## Ni₂Si₂Tb (No. 139), Cu(Si) center, substitution level 1/10
PBEsol results
N(E) within ~0.4 eV of EF: 1.801 states/eV per atom
spin polarization near the Fermi level: -64.03 %
total spin magnetic moment of the cell: 30.57 μ_B
max. atomic spin moment ms: 5.974 μ_B

## cubic Al₃Ti, Mo(Ti) center, substitution level 1/8
r2SCAN+SOC results
N(E) within ~0.4 eV of EF: 0.547 states/eV per atom

## GaPSbSr₂ (No. 11)
r²SCAN results
theoretical VBM–CBM gap: 0.00 eV

## Cl₆KV (No. 216), (110) face, 17.0 Å thin film
HISS results
theoretical VBM–CBM gap: 2.43 eV

## Sb4Se3Te3, Si substituting for Sb (site 2 of 4) in a sheet, 1 in 8
HSE06 results
theoretical largest eigenvalue gap in the neighborhood of the Fermi level: 0.214 eV
theoretical energy gap between occupied and unoccupied states: 0.214 eV
total spin magnetic moment of the cell: 1 μ_B
max. atomic spin moment ms: 0.160 μ_B

## I₃MnRb (No. 2), Liᵢ⁰ center, 30-atom cell, μi = μi(pure element)
PBEsol results
formation energy: -0.25 eV

## N₈Si₃Sn₃ (No. 5), Ga(Si) center (site 2 of 2), substitution level 1/6
PBEsol results
theoretical largest eigenvalue gap in the neighborhood of the Fermi level: 1.181 eV
theoretical energy gap between occupied and unoccupied states: 0.000 eV

## MoTa₂W₉ (No. 164), (10-10) face, 3.9 Å thin film
r²SCAN results
average nearest-neighbor distance: 2.493 Å
vertical distance between the film's topmost and bottommost nuclei: 2.497 Å
smallest interatomic separation: 2.346 Å

## HfNiRhZn (No. 119)
optB86b-vdW results
remark: doubtful: it includes the strain energy of another functional's geometry
heat of formation: -0.61 eV per atom

## CuMn₂Pd₅ (No. 139), Ni(Cu) center, substitution level 1/4
HSE06 results
N(E) within ~0.4 eV of EF: 0.363 states/eV per atom
spin polarization near the Fermi level: -21.44 %
total spin magnetic moment of the cell: 39.81 μ_B
max. atomic spin moment ms: 4.471 μ_B

## C₂CuF₆O₆S₂ (No. 2), 2D sheet, 1L nanosheet
HSE06+D3(BJ) results
E_vac − E_VBM: 8.55 eV

## WPt4Cu3 (I4/mmm)
PET-OMat-S (machine-learned potential) results
lowest zone-center optical phonon frequency (negative if imaginary): 75.14 cm-1